YbPt$_5$ (Cm), biaxially strained by -1% in the (001) plane; PBEsol; mean biaxial stress (tension positive) -3.544 GPa